According to optB88-vdW, CrCo₅ (Cmmm) (remark: doubtful) has an average DOS within approximately ±0.2 eV of the Fermi level of 1.388 states/eV per atom, a spin polarization around the Fermi energy of -27.73 % and a maximum atom-resolved spin moment of 1.355 μB. According to hybrid DFT (HSE06), Ge₄STe₃ (R3m) (+1% biaxial strain in (0001), no Poisson relaxation) has a computed direct gap Eg,dir of 0.471 eV. According to DFT (r2SCAN), Fe3Ir8 (C2/m) has an average DOS within approximately ±0.4 eV of the Fermi level of 0.767 states/eV per atom, a spin polarization around the Fermi energy of 0.35 % and a maximum atom-resolved spin moment of 3.197 μB. According to DFT (r2SCAN), TaFeB (Cmcm) (8 GPa) has an average DOS within approximately ±0.2 eV of the Fermi level of 0.294 states/eV per atom, a spin polarization around the Fermi energy of -7.72 % and a maximum atom-resolved spin moment of 2.436 μB. According to PBEsol+DMFT, HfNi₂Si₂ (I4/mmm) (-1.5% [100] uniaxial strain) has a max. long-lived d moment (PM state) of 0.056 μB, a maximum equal-time d-shell moment of 0.962 μB and a quasiparticle mass renormalisation of 1.137. At the DFT (r2SCAN) level, NbMoWPt₂Si₆ (P1) (P1 ordered phase, 0% dissimilar pairs) shows an energy per atom referenced to the Cm atomic arrangement of -1.764 meV/atom. At the TM level, lead sulfide (PbS) (I4/mmm) (remark: doubtful: it includes the strain energy of another functional's geometry) shows an enthalpy of formation of -0.60 eV/atom. Experimentally, PbS (Fm-3m) has a formation enthalpy of -100 kJ/mol, or -0.518 eV/atom (298 K). According to DFT (r2SCAN), TiTaCo₃Ir (R3m) has an average DOS within approximately ±0.2 eV of the Fermi level of 0.913 states/eV per atom, a spin polarization around the Fermi energy of -23.26 % and a maximum atom-resolved spin moment of 1.611 μB. According to DFT (PBEsol), LaGe₃ (P6₃/mmc) has a crystal density of 7.027 g/cm^3, a mean nearest-neighbor separation of 2.821 Å, an a-axis length of 6.345 Å, a c-axis length of 4.837 Å and an average La-site bond length (12 nearest neighbors) of 3.195 Å. According to rev-vdW-DF2, AlIn5N5As (P-6m2) has an average DOS within approximately ±0.4 eV of the Fermi level of 0.152 states/eV per atom. According to DFT (PBEsol), UPtIn (P-62m) has an enthalpy of formation of -0.36 eV/atom. According to MACE-MPA-0 (machine-learned potential), Zr2WAg (P4/mmm) has an atomic volume of 19.7 Å³ per atom. At the HSE06+BSE level, yttrium chloride (YCl₃) (Pmmn) shows an exciton binding energy (lowest direct state) of 1.223 eV, a photon energy of the first optically allowed exciton resonance of 4.252 eV, a photon energy at which the absorption coefficient reaches 10 μm⁻¹ of 4.129 eV, a power reflection coefficient at 589 nm of 9.798 % and an index of refraction at 589 nm of 1.911. At the PET-MAD-S 1.6 (machine-learned potential) level, HfTiPd2Ni2Al2 (Pmn21) (-2% biaxial strain in the (001) plane) shows a strain energy Es of 3.124 meV/atom and an average in-plane stress (tensile positive) of -1.670 GPa. According to hybrid DFT (HSE06), Cs₃TaSe₄ (I-42m) has a computed direct gap Eg,dir of 3.146 eV and a hole effective mass mh* harmonically averaged over directions of 2.256 m₀. At the hybrid DFT (HSE06) level, La3In3ZrTe8 (R-3m) shows a computed direct gap Eg,dir of 0.187 eV. At the WC level, Ti2GeN (P63/mmc) shows an average DOS within approximately ±0.2 eV of the Fermi level of 0.542 states/eV per atom. At the PET-OMat-S (machine-learned potential) level, SrAg3 (R-3m) shows an atomic volume of 25.6 Å³ per atom. According to WC, titanium(III) oxyfluoride (TiOF) (P4₁2₁2) has an average DOS within approximately ±0.4 eV of the Fermi level of 0.581 states/eV per atom, a spin polarization around the Fermi energy of 78.46 % and a maximum atom-resolved spin moment of 0.940 μB. At the DFT (PBEsol) level, Mg₂La₃YO₈ (Amm2) shows a computed direct gap Eg,dir of 2.642 eV. According to hybrid DFT (HSE06), Sn₄HfZr₃S₁₂ (Pm) has an a-axis length of 9.501 Å, a unit cell dimension b of 3.716 Å, a c-axis length of 14.25 Å, a crystal density of 4.330 g/cm^3, a mean nearest-neighbor separation of 2.554 Å and an interaxial angle β in the conventional cell of 90.15 degrees. At the MACE-MPA-0 (machine-learned potential) level, Lu₄Sc₂CoO₁₂ (P1) shows an atomic volume of 12.0 Å³ per atom. At the DFT (PBEsol) level, Pd5Cu4Ge2Sb (P3m1) shows an enthalpy of formation of -0.24 eV/atom. According to PET-OMAD-S (machine-learned potential), BaCu₂O₂ (I4₁/amd) (+3% (110) biaxial strain) has a strain energy Es of 8.847 meV/atom and an average in-plane stress (tensile positive) of 2.813 GPa.